{"compound": "MgFe2(PO4)2(OH)2·8H2O", "space_group": "P-1", "method": "r²SCAN+U", "second-order elastic constant C45 [GPa]": -2.3, "second-order elastic constant C46 [GPa]": -1.6, "second-order elastic constant C56 [GPa]": 2.4}
{"compound": "tetragonal AlHf6Mo", "space_group": "I4/mmm, no. 139", "method": "r²SCAN", "interband imaginary permittivity ε″ at 3 eV": 16, "interband imaginary permittivity ε″ at 5 eV": 7.8}
{"compound": "triclinic C10H18N4O4S3", "space_group": "P-1, no. 2", "method": "r²SCAN+rVV10", "formation energy from the elements [eV/atom]": -0.19}
{"compound": "monoclinic Al2PaRe", "space_group": "P2_1/m, no. 11", "method": "r²SCAN", "volume per atom [Å³/atom]": 18.7}